Calculated properties

(0001) trigonal La9Al3O2 surface (P-3m1), top layer La3Al, then O | r2SCAN | E_surf 0.9 J/m²